Computed values

transition-state theory on optB88-vdW//r2SCAN+rVV10 run on pristine Ru(0001), reaction [C2H5S]* + HfCp(NMe2)3 → NMe2* + [C2H5S]Hf(C5H5)(NMe2)2 (HfCp(NMe2)3 = (cyclopentadienyl)tris(dimethylamido)hafnium) at a full inhibitor layer of ethanethiol (bound by EtSH → C2H5S* + ½ H2; 6.3 per nm²), less one molecule per cell,, supercell area 1.57 nm², p_gas = 10 Pa (remark: not checked against measurements; from a constrained structure, not a true saddle; with estimated vibrations) finished: log10 of the rate constant of the reaction from the adsorbed state in s⁻¹ (250 °C) = -34.7
transition-state theory on optB88-vdW//r2SCAN+rVV10 run on bare TiN(100), reaction [C4H7O]* + Ru(EtCp)2 → EtCp* + [C4H7O]Ru(EtCp)* (Ru(EtCp)2 = bis(ethylcyclopentadienyl)ruthenium) at a full inhibitor layer of butanal (bound by butanal → C4H7O* + ½ H2; 5.6 per nm²), 1.78 nm² cell, gas at 10 Pa (remark: not checked against measurements; a structure isn't fully relaxed; from a constrained structure, not a true saddle; with estimated vibrations) finished: log10 of the rate constant of the reaction from the adsorbed state in s⁻¹ (250 °C) = -60.9
transition-state theory on optB88-vdW//r2SCAN+rVV10 run on Si0.5Ge0.5(100)-2×1 surface with one hydrogen atom bonded to each end of every dimer, reaction Si-H* + SiMe3(NMe2) → Si-NMe2* + SiHMe3 (SiMe3(NMe2) = (dimethylamino)trimethylsilane), supercell area 1.22 nm², p_gas = 10 Pa (remark: r2SCAN+rVV10 missed its lab check on sticking probabilities; one random arrangement of the alloy; with estimated vibrations) finished: log10 of the rate constant of the reaction from the adsorbed state in s⁻¹ (250 °C) = -2.4
transition-state theory on rev-vdW-DF2//r2SCAN+rVV10 run on a-Al2O3 with an OH site density of 7.2 sites/nm², reaction O-H* + MoOCl4 → O-MoOCl3* + HCl at a full inhibitor layer of aniline (bound by aniline + OH* → C6H6N* + H2O; 4.5 per nm²), less one molecule per cell,, supercell area 1.11 nm², p_gas = 10 Pa (remark: not checked against measurements; from a constrained structure, not a true saddle; one patch of a glass that a learned potential made; the slab has a lower form; the true top may be higher; with estimated vibrations) finished: log10 of the rate constant of the reaction from the adsorbed state in s⁻¹ (400 °C) = -0.3
transition-state theory on optB88-vdW//r2SCAN+rVV10 run on a-HfO2 with an OH site density of 6.7 sites/nm², reaction Ru(tmm)(CO)3 → Ru(tmm)(CO)2* + CO (Ru(tmm)(CO)3 = tricarbonyl(trimethylenemethane)ruthenium) at a full inhibitor layer of acetylacetone (enol) (bound by Hacac + OH* → C5H7O2* + H2O; 3.3 per nm²), less one molecule per cell,, supercell area 1.19 nm², p_gas = 10 Pa (remark: not checked against measurements; from a constrained structure, not a true saddle; one patch of a glass that a learned potential made; with estimated vibrations) finished: log10 of the rate constant of the reaction from the adsorbed state in s⁻¹ (250 °C) = -8.2
transition-state theory on HSE06-D3(BJ)//r2SCAN+rVV10 run on methyl-terminated amorphous SiO2 with residual OH (2.8 Si-CH3 and 1.4 OH per nm²), a model of SiOCH, reaction iPrOH → OiPr* + H* (by O-H scission, opening one of the surface's Si-O bonds; iPrOH = isopropanol), supercell area 1.45 nm², p_gas = 10 Pa (remark: r2SCAN+rVV10 missed its lab check on sticking probabilities; one patch of a glass that a learned potential made; the slab may have a lower form; with estimated vibrations) finished: log10 of the rate constant of the reaction from the adsorbed state in s⁻¹ (250 °C) = -2.4
transition-state theory on rev-vdW-DF2//r2SCAN+rVV10 run on amorphous Si3N4 with 4.3 NH2 and 4.3 NH per nm², reaction hexyne → C6H10* (in which the surface's Si-N bond parts; hexyne = 3-hexyne), 1.16 nm² cell, gas at 10 Pa (remark: this method missed its lab check on sticking probabilities; its edge-sharing tetrahedra may be unusually reactive; one patch of a glass that a learned potential made; the adsorbed and transition states count from slightly different forms of the surface; the reference surface relaxed to a lower form; the slab has a lower form; the surface rearranged as it relaxed; with estimated vibrations) finished: log10 of the rate constant of the reaction from the adsorbed state in s⁻¹ (250 °C) = -6.3
transition-state theory on rev-vdW-DF2//r2SCAN+rVV10 run on pristine W(110), reaction Hf(MeCp)2Me(OMe) → C14H19HfO* + H* (by C-H scission; Hf(MeCp)2Me(OMe) = methoxo(methyl)bis(methylcyclopentadienyl)hafnium) at a full inhibitor layer of butylphosphonic acid (bound by BuPO3H2 → PC4H10O3* + ½ H2; 5.4 per nm²), supercell area 1.48 nm², p_gas = 10 Pa (remark: not checked against measurements; from a constrained structure, not a true saddle; the inhibitors move aside, over an unknown barrier; with estimated vibrations) finished: log10 of the rate constant of the reaction from the adsorbed state in s⁻¹ (250 °C) = -68.2
transition-state theory on optB88-vdW//r2SCAN+rVV10 run on pristine Mo(110), reaction Ru(tmm)(CO)3 → C7H5O3Ru* + H* (by C-H scission; Ru(tmm)(CO)3 = tricarbonyl(trimethylenemethane)ruthenium) at a full inhibitor layer of butanethiol (bound by BuSH → C4H9S* + ½ H2; 5.9 per nm²), supercell area 1.54 nm², p_gas = 10 Pa (remark: not checked against measurements; from a constrained structure, not a true saddle; the inhibitors move aside, over an unknown barrier; with estimated vibrations) finished: log10 of the rate constant of the reaction from the adsorbed state in s⁻¹ (250 °C) = -25.1
transition-state theory on ωB97M-V//r2SCAN+rVV10 run on amorphous TiO2 with 4.1 OH per nm², reaction Ru(tmm)(CO)3 → Ru(tmm)(CO)2* + CO (Ru(tmm)(CO)3 = tricarbonyl(trimethylenemethane)ruthenium) at a full inhibitor layer of butylphosphonic acid (bound by BuPO3H2 + OH* → PC4H10O3* + H2O; 3.4 per nm²), 1.46 nm² cell, gas at 10 Pa (remark: not checked against measurements; one patch of a glass that a learned potential made; with estimated vibrations) finished: log10 of the rate constant of the reaction from the adsorbed state in s⁻¹ (250 °C) = -9.3
transition-state theory on optB88-vdW//r2SCAN+rVV10 run on a-Ta2O5 with an OH site density of 4.7 sites/nm², reaction O-H* + HfCp2Cl2 → O-Hf(C5H5)Cl2* + CpH (HfCp2Cl2 = dichlorobis(cyclopentadienyl)hafnium), supercell area 1.27 nm², p_gas = 10 Pa (remark: r2SCAN+rVV10 missed its lab check on sticking probabilities; one patch of a glass that a learned potential made; the slab has a lower form; with estimated vibrations) finished: log10 of the rate constant of the reaction from the adsorbed state in s⁻¹ (250 °C) = 2.3
transition-state theory on optB88-vdW//r2SCAN+rVV10 run on pristine Cu(111), reaction SiMe2(nBu)(NMe2) → SiMe2(nBu)* + NMe2* (SiMe2(nBu)(NMe2) = butyl(dimethylamino)dimethylsilane), supercell area 1.48 nm², p_gas = 10 Pa (remark: r2SCAN+rVV10 missed its lab check on sticking probabilities; with estimated vibrations) finished: log10 of the rate constant of the reaction from the adsorbed state in s⁻¹ (250 °C) = -5.7
transition-state theory on rev-vdW-DF2//r2SCAN+rVV10 run on pristine Pt(111), reaction BuSH → C4H9S* + H* (by C-H scission; BuSH = butanethiol), supercell area 1.07 nm², p_gas = 10 Pa (remark: this method missed its lab check on sticking probabilities; its electronic state is in doubt; with estimated vibrations) finished: log10 of the rate constant of the reaction from the adsorbed state in s⁻¹ (250 °C) = 4.7